Calculated properties

1. otherwise H-passivated Ge(001)-2×1 surface, reaction SiCl3* + H* → SiCl2* + HCl(g) (elimination from an adsorbed fragment; the group's Cl leaves with the other site's H, and its Si atom bonds to that site) at neighbouring atoms of two dimers in one row (Ge-SiCl3 and Ge-H), 2.56 nm² supercell: r²SCAN+rVV10 ZPE contribution to the activation energy -0.11 eV, zero-point vibrational contribution to the energy of reaction to the separated products -0.06 eV
2. hydroxylated hexagonal La2O3(0001), with 10.0 OH per nm², reaction O-H* + O-AlMe(OiPr)* → (O)2Al(OiPr)* + CH4 (later ligand exchange; following O-H* + AlMe2(OiPr) → O-AlMe(OiPr)* + CH4; the grafted Al is bonded to one O and one OH of the surface), 1.20 nm² cell: r²SCAN+rVV10 ZPE contribution to the activation energy -0.11 eV
3. hydroxylated monoclinic HfO2(-111), with 2.3 terminal OH and 2.3 bridging OH per nm², reaction O-H* + SiH2(NHtBu)2 → O-SiH2(NHtBu)* + tBuNH2 (first ligand exchange), 1.31 nm² cell: r²SCAN+rVV10 (remark: a more strongly bound state lies off this path; the gas binds more strongly elsewhere, from where a barrier would be higher; the saddle may be that of another motion) zero-point vibrational energy (ZPVE) correction to the barrier from the adsorbed state 0.04 eV
4. (2×1) Si(100) with one iodine atom chemisorbed on each atom of the surface dimers, etch step (*Si)2(*SiI)SiI + HF(g) → (*Si)2(*SiI)SiF + HI(g) (HF replacing I), cell area 1.18 nm²: r²SCAN+rVV10 (remark: includes the strain of a crowded layer) zero-point contribution to the activation barrier measured from the adsorbed reactant -0.11 eV, ZPE correction to ETS (referenced to the separated reactants) -0.08 eV, ΔZPE for reactant adsorption 0.03 eV, vibrational zero-point energy of the separated products relative to that of the separated reactants -0.05 eV
5. a-InGaZnO4 slab with a surface OH concentration of 6.9 per nm², reaction O-H* + InMe2(dmp) → O-InMe(dmp)* + CH4 (first ligand exchange; dmp = 3-dimethylaminopropyl), cell area 1.16 nm²: r²SCAN+rVV10 (remark: one patch of a glass that a learned potential made) zero-point vibrational energy (ZPVE) correction to the barrier from the adsorbed state -0.11 eV, ΔZPE‡ relative to the separated reactants -0.09 eV, vibrational zero-point energy of the separated products relative to the separated reactants -0.01 eV
6. H-passivated diamond(110), reaction SiH3(g) + H* → SiH4(g) (abstraction by a radical) at a surface C atom, 1.07 nm² supercell: r²SCAN+rVV10 ZPE contribution to the surface reaction barrier Ea, referenced to the adsorbed reactant -0.17 eV, zero-point correction to ETS, with the separated reactants as the zero of energy -0.14 eV, zero-point correction to E_ads before reaction 0.03 eV, zero-point vibrational contribution to the energy of reaction, from isolated reactants to isolated products -0.08 eV
7. 4H-SiC(0001):F (1 ML, one F per top Si atom), etch step (*C)3SiF + F(g) → (*C)2SiF2 + *C• (F• breaking the Si-C back bond, from the Si side), 0.98 nm² supercell: r²SCAN+rVV10 (remark: on the hexagonally stacked one of this polytype's two terraces) zero-point energy contribution to the activation energy from the adsorbed state 0.00 eV, ZPE(TS) − ZPE(separated reactants) 0.01 eV, ΔZPE of adsorption before reaction 0.01 eV, zero-point energy correction to the reaction energy, from separated reactants to product 0.06 eV
8. clean (110) surface of InP, reaction H2Se(g) → SeH* + H* (dissociative adsorption; SeH goes to the In atom and H to the P atom) at two bonded surface atoms (bare In and bare P), 1.47 nm² supercell: r²SCAN+rVV10 ZPE contribution to the surface reaction barrier Ea, referenced to the adsorbed reactant -0.07 eV, zero-point correction to ETS, with the separated reactants as the zero of energy -0.03 eV, zero-point correction to E_ads before reaction 0.04 eV, zero-point energy correction to the reaction energy from the separated reactants to the product 0.07 eV
9. otherwise clean InAs(001) with the β2(2×4) reconstruction, reaction CH3* + H* → CH4(g) (recombinative desorption) at a threefold atom at the trench's edge and the dimer atom that it bears (In-CH3 and As-H), 2.96 nm² supercell: r²SCAN+rVV10 ZPE contribution to the activation energy -0.09 eV, zero-point vibrational contribution to the energy of reaction to the separated products 0.04 eV
10. otherwise clean germanium (001)-(2×1) surface, reaction Br* + H* → HBr(g) (recombinative desorption) at the two atoms of one dimer (Ge-Br and Sn-H), 2.56 nm² supercell: r²SCAN+rVV10 ZPE contribution to the activation energy -0.06 eV, zero-point vibrational contribution to the energy of reaction to the separated products -0.04 eV
11. F-covered α-cristobalite SiO2(101), 4.9 F per nm², ligand transfer F* + TiBr4 → Br* + TiFBr3, which hands Br to a top Si atom (originally bonded to 3 O and 1 F), 1.63 nm² supercell: r²SCAN+rVV10 zero-point energy contribution to the activation energy from the adsorbed state -0.02 eV, ZPE(TS) − ZPE(separated reactants) -0.01 eV, ΔZPE of adsorption before reaction 0.01 eV, difference in zero-point vibrational energy between the separated products and the separated reactants -0.02 eV
12. hydroxylated bixbyite In2O3(111), with 3.4 bridging OH per nm², reaction O-H* + SnCl4 → O-SnCl3* + HCl (first ligand exchange), 1.78 nm² cell: r²SCAN+rVV10 ZPE contribution to the surface reaction barrier Ea, referenced to the adsorbed reactant -0.08 eV, zero-point correction to ETS, with the separated reactants as the zero of energy -0.05 eV, zero-point correction to E_ads before reaction 0.03 eV, zero-point vibrational contribution to the energy of reaction, from isolated reactants to isolated products -0.07 eV